Task: estimate the HSE06 result for a W_Ga center in zinc-blende gallium(III) phosphide (charge +1, spin 1, about Td symmetry).
Answer: total gallium spin population 0.32 electrons, total phosphorus spin population 0.18 electrons and total tungsten spin population 1.50 electrons

Q: What does r2SCAN on HSE06 geometries give for the V_N-In_Ga complex in wurtzite gallium(III) nitride (charge 0, spin 1/2, about Cs symmetry)?
A: The total gallium spin population is 0.56 electrons, the total indium spin population is 0.07 electrons and the total nitrogen spin population is 0.37 electrons.

Q: What does PBEsol on HSE06 geometries give for the V_O-Ga_Hf complex in ordered Hf0.5Zr0.5O2 (Pc) (polar orthorhombic phase, Hf and Zr in alternate (001) planes, charge +2, spin 1/2, on the O site with 2 Hf and 1 Zr at a mean 2.11 Å, about C1 symmetry)?
A: The total gallium spin population is -0.01 electrons, the total hafnium spin population is -0.01 electrons, the total oxygen spin population is 1.03 electrons and the total zirconium spin population is -0.02 electrons.

Task: estimate the DD-PBE0 on HSE06 geometries result for Ga on Si's site next to interstitial Li in α-quartz SiO2 (P3221) (charge +1, spin 1/2, about C1 symmetry) (remark: HSE06, which gave the structure, may spread the hole too far).
Answer: total gallium spin population -0.01 electrons, total lithium spin population 0.00 electrons, total oxygen spin population 1.02 electrons and total silicon spin population -0.01 electrons